* gas-phase reaction PH2(NEt2) → PH + HNEt2: PBE0-D3(BJ) (remark: not checked against measurements; the products need a change of spin) enthalpy of activation at 298 K (one step) 203.3 kJ mol⁻¹, ΔS^‡ for one step at 298 K, 1 bar -3 J/(mol K)
* gas-phase reaction PCl3 + H2O → PCl2(OH) + HCl: r2SCAN-D4//PBE0-D3(BJ) (remark: not checked against measurements; the barrier from the reactants' complex may be much higher) enthalpy of activation, ΔH‡, at T = 298 K for a single step, with separated reactants as the zero of enthalpy 155.5 kJ mol⁻¹
* gas-phase reaction HF + Si(OH)(OSiH3)3 → H2O + SiF(OSiH3)3, second reactant: a molecular model of a lone silanol; surface modeled: silica: ωB97M-V//ωB97X-D3(BJ) (remark: not checked against measurements) ΔH‡(298 K) relative to separated reactants on the singlet surface 58.8 kJ mol⁻¹
* gas-phase reaction CoCl2(tmeda) + H2 → CoHCl(tmeda) + HCl, tmeda: tetramethylethylenediamine: r2SCAN-D4//ωB97M-V (remark: not checked against measurements; the saddle lies below the separated products; oxidative addition wasn't searched) enthalpy of activation, ΔH‡, at T = 298 K for a single step, with separated reactants as the zero of enthalpy 101.1 kJ mol⁻¹
* the gas-phase reaction Si(iPr)F3 → SiHF3 + propene: ωB97M-V//PBE0-D3(BJ) in PySCF (remark: not checked against measurements) enthalpy of activation at 298 K (one step) 346.7 kJ mol⁻¹
* the gas-phase reaction NiF2 + H2 → NiHF + HF: ωB97M-V//PBE0-D3(BJ) (remark: not checked against measurements; the saddle lies below the separated products; oxidative addition wasn't searched) enthalpy of activation, ΔH‡, at T = 298 K for a single step, with separated reactants as the zero of enthalpy 75.5 kJ mol⁻¹, GTS − ΣG(separated reactants) at 298 K and 1 bar, one step 102 kJ mol⁻¹, GTS − ΣG(separated reactants) at 500 K and 1 bar, one step 122 kJ mol⁻¹, GTS − ΣG(separated reactants) at 700 K and 1 bar, one step 143 kJ mol⁻¹
* the gas-phase reaction Al(CH3)ClF → AlCl + CH3F: rev-vdW-DF2//PBE0-D3(BJ) (remark: the same calculation in ωB97M-V missed its lab check on main-group barriers) activation enthalpy at 298 K (one step) 383.6 kJ mol⁻¹
* gas-phase oxidative addition of CH3OH to RhCl(CO) to form RhH(CH3O)Cl(CO): PBE0-D3(BJ)//ωB97X-D3(BJ) (remark: the same calculation in ωB97M-V missed its lab check on activation energies) ΔH‡(298 K) relative to separated reactants on the singlet surface 33.4 kJ mol⁻¹
* MoCl5 + (CH3)2NNH2 → Mo(CH3N(CH3)NH)Cl4 + HCl (protonolysis, gas phase): PW6B95-D3(BJ)//ωB97X-D3(BJ) (remark: the same calculation in ωB97M-V missed its lab check on activation energies) ΔH‡(298 K) relative to separated reactants on the doublet surface -46.6 kJ mol⁻¹
* the gas-phase protolysis TiF4 + (CH3)3CNH2 → Ti((CH3)3CNH)F3 + HF: PBE0-D3(BJ)//ωB97X-D3(BJ) (remark: the same calculation in ωB97M-V missed its lab check on activation energies; the saddle lies below the separated products) ΔH‡(298 K) relative to separated reactants on the singlet surface 55.6 kJ mol⁻¹
* gas-phase reaction AlH2(SMe) → AlH + MeSH: CCSD(T)//PBE0-D3(BJ) (remark: not checked against measurements) enthalpy of activation at 298 K (one step) 259.1 kJ mol⁻¹
* gas-phase reaction CoCp(CO) + HOSiH2OSiH2OH → CoH(OSiH2OSiH2OH)Cp(CO), second reactant: a molecular model of a pair of neighbouring silanols; surface modeled: silica: r2SCAN-D4//ωB97X-D3(BJ) (remark: not checked against measurements; a proton relay through the neighboring OH wasn't searched, and can be far lower) enthalpy of activation at 298 K (triplet pathway, from separated reactants) 79.7 kJ mol⁻¹